First-principles data

| Crystal | Symmetry | Method | Calculated SOC-corrected band gap [eV] |
|---|---|---|---|
| tetragonal LaRhIrGe2 | No. 129 | DFT-r2SCAN | 0.00 |
| Ta3WB4 | Pm | DFT-r2SCAN | 0.00 |